Computed values

## SrIr2GaSi (P4/nmm)
r2SCAN meta-GGA results
plasma frequency: 4.03 eV
rms electron group velocity at EF: 5.78 ×10⁵ m/s
figure of merit ρ0λ: 18.1 ×10⁻¹⁶ Ω m²
lowest plasma frequency ωp: 3.74 eV
ωp,max: 4.17 eV
ρλ along the most favorable axis: 16.1 ×10⁻¹⁶ Ω m²

## Sr2Cu4ZnGa3 (P-4m2)
r2SCAN meta-GGA results
plasma frequency: 5.03 eV
rms electron group velocity at EF: 6.16 ×10⁵ m/s
figure of merit ρ0λ: 13.0 ×10⁻¹⁶ Ω m²
lowest plasma frequency ωp: 4.47 eV
ωp,max: 5.29 eV
ρλ along the most favorable axis: 11.3 ×10⁻¹⁶ Ω m²

## Al2VTi (I4/mmm)
r2SCAN meta-GGA results
plasma frequency: 3.75 eV
rms electron group velocity at EF: 4.27 ×10⁵ m/s
figure of merit ρ0λ: 16.0 ×10⁻¹⁶ Ω m²
lowest plasma frequency ωp: 3.71 eV
ωp,max: 3.84 eV
ρλ along the most favorable axis: 15.5 ×10⁻¹⁶ Ω m²

## IrRu2V (P1)
r2SCAN meta-GGA results
plasma frequency: 4.25 eV
rms electron group velocity at EF: 3.94 ×10⁵ m/s
figure of merit ρ0λ: 11.9 ×10⁻¹⁶ Ω m²
lowest plasma frequency ωp: 3.73 eV
ωp,max: 4.69 eV
ρλ along the most favorable axis: 10.7 ×10⁻¹⁶ Ω m²